At the r²SCAN level, low-density a-InGaZnO$_{4}$ (5.24 g/cm³) with interstitial O (at a site where it rests at charge 0 as a peroxide ion, with O bonded to Ga at 1.87 Å, Zn at 2.11 Å, and O bonded to Ga at 1.91 Å, In at 2.54 Å) (remark: a learned potential made the glass; not checked against measurements, and a related check on crystals missed; a single hole may be bound too weakly; one site in one model; a lower form of another sort isn't counted; the holes would rather be in the valence band) shows a (-/2-) level's depth below the conduction band minimum of 1.29 eV and a (-/2-) level relative to the valence band maximum of -0.04 eV.